Crystal	Space group	Functional	Result
SrZnOsO5	P-1, No. 2	r2SCAN	number of electrons in occupied 3d states per Zn atom 9.9; centroid of the occupied Zn 3d PDOS (E_F = 0) -5.84 eV; number of electrons in occupied 5d states per Os atom 5.0; centroid of the occupied Os 5d PDOS (E_F = 0) -5.43 eV; number of electrons in occupied 2p states per O atom 5.0; centroid of the occupied O 2p PDOS (E_F = 0) -3.94 eV
Co2(OH)3Br	C2/m	r2SCAN+U	number of electrons in occupied 3d states per Co atom 7.2; band center ε_3d − E_VBM of occupied Co states -2.86 eV; number of electrons in occupied 2p states per O atom 5.2; band center ε_2p − E_VBM of occupied O states -4.20 eV; number of electrons in occupied 1s states per H atom 0.3; band center ε_1s − E_VBM of occupied H states -6.72 eV
HfNi6Al	P4/mmm, No. 123	r2SCAN	number of electrons in occupied 5d states per Hf atom 3.3; centroid of the occupied Hf 5d PDOS (E_F = 0) -3.18 eV; number of electrons in occupied 3d states per Ni atom 8.9; centroid of the occupied Ni 3d PDOS (E_F = 0) -1.97 eV; number of electrons in occupied 3p states per Al atom 2.5; centroid of the occupied Al 3p PDOS (E_F = 0) -4.28 eV
HfTa4B6	Cmmm, No. 65	r2SCAN	number of electrons in occupied 5d states per Hf atom 3.1; centroid of the occupied Hf 5d PDOS (E_F = 0) -4.47 eV; number of electrons in occupied 5d states per Ta atom 3.9; centroid of the occupied Ta 5d PDOS (E_F = 0) -3.52 eV; number of electrons in occupied 2p states per B atom 2.5; centroid of the occupied B 2p PDOS (E_F = 0) -5.07 eV
Hf5Ru6Sn	Immm, No. 71	r2SCAN	number of electrons in occupied 5p states per Sn atom 2.7; centroid of the occupied Sn 5p PDOS (E_F = 0) -4.30 eV
Ca2NiRhSb2	Ibam, No. 72	r2SCAN	number of electrons in occupied 3d states per Ni atom 9.0; centroid of the occupied Ni 3d PDOS (E_F = 0) -1.86 eV; number of electrons in occupied 4d states per Rh atom 8.6; centroid of the occupied Rh 4d PDOS (E_F = 0) -2.46 eV; number of electrons in occupied 5s states per Sb atom 1.7; centroid of the occupied Sb 5s PDOS (E_F = 0) -9.98 eV
Rb3PrNd2Te6	C2/m, No. 12	r2SCAN+rVV10	number of electrons in occupied 4p states per Rb atom 6.0; band center ε_4p − E_VBM of occupied Rb states -10.98 eV; number of electrons in occupied 5d states per Pr atom 1.8; number of electrons in occupied 5d states per Nd atom 1.8; number of electrons in occupied 5s states per Te atom 1.7; band center ε_5s − E_VBM of occupied Te states -9.85 eV
Au2PdIn	F-43m, No. 216	r2SCAN	number of electrons in occupied 5d states per Au atom 9.7; centroid of the occupied Au 5d PDOS (E_F = 0) -4.74 eV; number of electrons in occupied 4d states per Pd atom 9.4; centroid of the occupied Pd 4d PDOS (E_F = 0) -2.72 eV; number of electrons in occupied 5s states per In atom 1.2; centroid of the occupied In 5s PDOS (E_F = 0) -6.47 eV
K3SbSe3S	R3c, No. 161	r2SCAN+rVV10	number of electrons in occupied 3p states per K atom 6.0; band center ε_3p − E_VBM of occupied K states -12.96 eV; number of electrons in occupied 5s states per Sb atom 1.4; band center ε_5s − E_VBM of occupied Sb states -9.91 eV; number of electrons in occupied 5p states per Sb atom 2.6; number of electrons in occupied 4p states per Se atom 4.8
Mg3RuPd2Sn3	P-62m, No. 189	r2SCAN	number of electrons in occupied 4d states per Ru atom 7.7; centroid of the occupied Ru 4d PDOS (E_F = 0) -2.30 eV; number of electrons in occupied 4d states per Pd atom 9.5; centroid of the occupied Pd 4d PDOS (E_F = 0) -3.32 eV; number of electrons in occupied 5s states per Sn atom 1.5; centroid of the occupied Sn 5s PDOS (E_F = 0) -7.84 eV
ordered HgTe0.25Se0.75	Pmn2_1, No. 31	r2SCAN+rVV10	number of electrons in occupied 5d states per Hg atom 10; centroid of the occupied Hg 5d PDOS (E_F = 0) -6.81 eV; number of electrons in occupied 5s states per Te atom 1.9; centroid of the occupied Te 5s PDOS (E_F = 0) -11.22 eV; number of electrons in occupied 5p states per Te atom 4.8; centroid of the occupied Te 5p PDOS (E_F = 0) -2.31 eV
AgBi2RhO6	R3, No. 146	r2SCAN	number of electrons in occupied 4d states per Ag atom 9.8; band center ε_4d − E_VBM of occupied Ag states -2.47 eV; number of electrons in occupied 6s states per Bi atom 1.6; band center ε_6s − E_VBM of occupied Bi states -9.21 eV; number of electrons in occupied 6p states per Bi atom 1.2; band center ε_6p − E_VBM of occupied Bi states -5.00 eV
ScMg3In4	I4/mmm	r2SCAN	number of electrons in occupied 3d states per Sc atom 2.0; centroid of the occupied Sc 3d PDOS (E_F = 0) -1.67 eV; number of electrons in occupied 5s states per In atom 1.3; centroid of the occupied In 5s PDOS (E_F = 0) -5.71 eV; number of electrons in occupied 5p states per In atom 2.7; centroid of the occupied In 5p PDOS (E_F = 0) -2.97 eV
Mg4GaSn	C2/m, No. 12	r2SCAN	number of electrons in occupied 5p states per Sn atom 3.8; centroid of the occupied Sn 5p PDOS (E_F = 0) -3.08 eV
YPtGe2	Cmcm, No. 63	r2SCAN	number of electrons in occupied 4p states per Ge atom 2.9; centroid of the occupied Ge 4p PDOS (E_F = 0) -3.90 eV
Zr4Fe4Ge7	I4/mmm, No. 139	r2SCAN	number of electrons in occupied 4d states per Zr atom 3.2; centroid of the occupied Zr 4d PDOS (E_F = 0) -2.38 eV; number of electrons in occupied 3d states per Fe atom 6.8; centroid of the occupied Fe 3d PDOS (E_F = 0) -2.53 eV; number of electrons in occupied 4s states per Ge atom 1.4; centroid of the occupied Ge 4s PDOS (E_F = 0) -9.16 eV